{"compound": "CdGaNO", "space_group": "Pca21", "method": "PBEsol", "remark": "without LO-TO splitting", "maximum zone-center phonon frequency (no LO-TO splitting) [1/cm]": 680}
{"compound": "InGa2Te2Se", "space_group": "Cm", "system": "sheet, 2 layers", "method": "rev-vdW-DF2", "electron affinity [eV]": 4.19}
{"compound": "Co₂NiPd", "space_group": "P6̄m2", "method": "EAM (force field)", "GH [GPa]": 60.69, "E_VRH [GPa]": 163.0, "C11 [GPa]": 254.3, "C12 [GPa]": 145.9, "C13 [GPa]": 115.2, "C33 [GPa]": 294.1}
{"compound": "TaSn2S3Se3", "space_group": "P3m1", "system": "Br substituting for Se (site 1 of 3), 8.33% Br", "method": "OFR2", "density of states within about 0.4 eV of the Fermi energy [states/eV per atom]": 0.342}
{"compound": "Ga₄Y", "space_group": "Imma", "method": "PET-OMat-S (machine-learned potential)", "remark": "without LO-TO splitting", "maximum zone-center phonon frequency (no LO-TO splitting) [1/cm]": 200}
{"compound": "BaGeNi(001) surface", "space_group": "Cmce", "system": "thickness t = 7.7 Å", "method": "optPBE-vdW", "calculated Eg [eV]": 0.00}
{"compound": "Mg2AuSn", "space_group": "P4/mmm", "method": "r2SCAN+rVV10", "remark": "doubtful", "density of states within about 0.2 eV of the Fermi energy [states/eV per atom]": 0.297}
{"compound": "ordered CuIn₀.₅Al₀.₅O₂", "space_group": "C2/m", "system": "neutral point defect V_In, 32 atoms/cell", "method": "MS0", "total magnetization of the cell [μB]": 3, "maximum atom-resolved spin moment [μB]": 0.409}